Calculations on Sr2MnFeO6 [Fm-3m] (double counting: following, kelvin: 600) with PBEsol+DMFT at 600 K yield a smaller of the magnetic-ion shares of the valence and conduction band edge states in DMFT, taken as 0 when no gap exists or a wide band sets it of 0.0 %.